CdZnS2 (P-4m2), (001) surface, ending in half a plane of Zn over S, from the bulk band edges | HSE06 | ionization potential (IP) 6.31 eV
Hg-1212 (Hg1212), (001) facet, O-terminated, with Ba beneath, from the bulk band edges | HSE06 | ionization potential (IP) 3.70 eV
Ba<sub>2</sub>InIrO<sub>6</sub> (C2/m, #12), (001) facet, terminated by a half-occupied layer of In, with O beneath, from the bulk band edges | r²SCAN | ionization potential (IP) 4.25 eV
Mn<sub>2</sub>O<sub>8</sub>Sn<sub>3</sub> (C2/m, #12), (31-1) facet, O-terminated, with SnO<sub>2</sub> beneath, from the bulk band edges | r²SCAN+U | ionization potential (IP) 5.90 eV
monoclinic wolframite-type CuWO4 (P2/c), (011) surface, ending in O over Cu, from the bulk band edges | r²SCAN | ionization potential (IP) 6.30 eV
mullite-type Bi<sub>2</sub>Ga<sub>4</sub>O<sub>9</sub>, (100) facet, Bi-terminated, with GaO beneath, from the bulk band edges | HSE06 | ionization potential (IP) 5.98 eV
bismuth orthotantalate (Pnc2, #30), (100) facet, terminated by a half-occupied layer of Bi, with O beneath, from the bulk band edges | r²SCAN | ionization potential (IP) 5.21 eV
BaCaAg2As2 (P-3m1), (0001) surface, ending in half a plane of Ba over As, from the bulk band edges | HSE06 (remark: The ionisation energy lies outside the usual range, so it may be wrong) | ionization potential (IP) 1.20 eV
C<sub>12</sub>H<sub>10</sub>MgO<sub>5</sub>S (C2/c, #15), (010) facet, S-terminated, with 2 O beneath, from the bulk band edges | r²SCAN+rVV10 | ionization potential (IP) 6.00 eV
LuPS4 (P21/c), (010) surface, ending in half a plane of S over half a plane of S, Lu, PS, 2 S, PS, Lu, 2 S, 2 S and Lu, from the bulk band edges | HSE06 | ionization potential (IP) 7.24 eV
As<sub>2</sub>O<sub>11</sub>Te<sub>3</sub> (P-1, #2), (01-1) facet, Te<sub>3</sub>O<sub>8</sub>-terminated, with 3 O beneath, from the bulk band edges | HSE06 | ionization potential (IP) 7.37 eV
CoO<sub>6</sub>Sr<sub>3</sub>Zn (C2/c, #15), (001) facet, O-terminated, with SrZn beneath, from the bulk band edges | r²SCAN+U | ionization potential (IP) 4.52 eV